{"compound": "monoclinic zirconium dioxide", "method": "DFT-r2SCAN", "energy given off in reacting with ice [eV per molecule]": 0.00}